At the MACE-MPA-0 (machine-learned potential) level, MgCdZn2Se3S (space group Cm) shows a shear modulus (Hill average) of 18.85 GPa, a Young's modulus (Hill average) of 50.25 GPa, a highest zone-centre vibration of the computed cell of 316.1 cm⁻¹, an energy of mixing from MgCdZn2S4 and MgCdZn2Se4 in the R3m structure of -3.663 meV/atom, a Poisson's ratio (Hill average) of 0.333 and a longitudinal speed of sound in a polycrystal of 4.129 km/s.
At the PET-MAD-S 1.6 (machine-learned potential) level, Cu3AgGe4P4S4 (space group R3m) shows an elastic Debye temperature of 332.3 K.
At the r2SCAN level, a Va_Sn^0 center (site 3 of 3) in PbSnS2 (space group C2/m) (supercell size: 48 atoms, reference: pure elements) (remark: doubtful: the cells may differ in a second way, such as a distortion that only some of them made, so their differences needn't come from the stated change) shows a formation energy of 0.53 eV.
At the rVV10 level, a sheet of Ni5SiSe2 (space group I4/mmm) (layer count 3) shows a calculated band gap of 0.00 eV.
According to PET-OMat-S (machine-learned potential), RhPt3Sb8 (space group R-3) has a lowest optical phonon at the zone centre (negative if imaginary) of 77.65 cm⁻¹.
At the r2SCAN level, a (10-10)-oriented Ta2Fe3Co surface (space group P63/mmc) (8.1-Å-thick slab) shows a density of states within about 0.2 eV of the Fermi level of 0.926 states/eV per atom, a spin polarisation near the Fermi level of -2.40 % and a largest spin moment on one atom of 3.081 μB.
At the HSE06+D3(BJ) level, a Rh_Zr center in ZrTiSe4 (space group P2/m) (1-in-4 replacement) (remark: doubtful: it includes the strain energy of another functional's geometry) shows a substitution energy of 3.22 eV.
At the r2SCAN level, a neutral Al vacancy in Sr3Al2SnO9 (space group P-3m1) (45-atom cell, from the pure elements) shows a formation energy of 14.28 eV.
According to PBEsol, In5NAsPSb2 (space group Pm) has a density of 5.711 g/cm³, a mean distance to the nearest neighbour of 2.519 Å, a lattice constant a of 7.319 Å, a lattice constant b of 4.230 Å, a lattice constant c of 17.77 Å and a β of the conventional cell of 97.84 °.
At the rVV10 level, InTaOBr4 (space group C2) shows a lattice constant a of 13.14 Å, a lattice constant b of 3.898 Å, a lattice constant c of 7.801 Å, a density of 5.514 g/cm³, a mean distance to the nearest neighbour of 2.507 Å and a β of the conventional cell of 107.9 °.
At the HSE03 level, a (100)-oriented Nb3Ge2 surface (space group P4/mbm) (6.8-Å-thick slab) shows a work function of 4.24 eV.
At the r2SCAN level, a (10-11)-oriented Nb7Rh6 surface (space group R-3m) (4.4-Å-thick slab) shows a work function of 4.09 eV.
At the PBEsol level, a (110)-oriented CrRuIrGa surface (space group F-43m) (10.5-Å-thick slab) (remark: not the ground state) shows a mean distance to the nearest neighbour of 2.513 Å, a distance between the film's outermost nuclei of 8.971 Å and a shortest distance between two atoms of 2.374 Å.
At the TM level, the (101) surface of paratellurite (tellurium dioxide) (12.2-Å-thick slab) (remark: doubtful: it includes the strain energy of another functional's geometry) shows a surface energy of 0.43 J/m2.
At the PBEsol level, cubic Laves phase TiCo2 shows a density of states within about 0.4 eV of the Fermi level of 1.394 states/eV per atom.
At the AM05 level, Li6FeCl8 Suzuki phase shows a spin polarisation near the Fermi level of -100 % and a largest spin moment on one atom of 3.446 μB.